orthorhombic TiRu6Al5 [Cmmm, no. 65]
functional: r2SCAN+SOC
remark: doubtful: it includes the strain energy of another functional's geometry
formation energy: -0.77 eV/atom

At2Br [C2], sheet, 1 layer
functional: HSE06+D3(BJ)
remark: doubtful: it includes the strain energy of another functional's geometry
formation energy: -0.25 eV/atom

Li2MgSnSe2S2 [Pc]
functional: DFT-PBEsol
formation energy: -0.99 eV/atom

monoclinic Ga2AlAsTeS2 [Cm, no. 8]
functional: rSCAN
remark: doubtful: it includes the strain energy of another functional's geometry
formation energy: -0.65 eV/atom

tetragonal AuTlS2 [P4/mbm, no. 127]
functional: hybrid DFT (HSE06)
formation energy: -0.18 eV/atom

orthorhombic Sr4TaSbN2O6 [Amm2, no. 38]
functional: hybrid DFT (HSE06)
formation energy: -2.27 eV/atom

cubic SrCaY4O8 [F-43m, no. 216]
functional: OFR2
formation energy: -3.45 eV/atom

monoclinic CoCu3Au4In4 [P2/m, no. 10]
functional: DFT-PBEsol
formation energy: -0.04 eV/atom

monoclinic AgGaP2Se6 [C2, no. 5]
functional: r2SCAN+D3(BJ)
formation energy: -0.27 eV/atom

rhombohedral Mo3As2P [R32, no. 155]
functional: MS0
formation energy: -0.33 eV/atom

rhombohedral In2Al3P4Sb [R3m, no. 160]
functional: DFT (r2SCAN)
formation energy: -0.44 eV/atom

orthorhombic Mg4Zn3O7 [Imm2, no. 44]
functional: DFT-PBEsol
formation energy: -2.17 eV/atom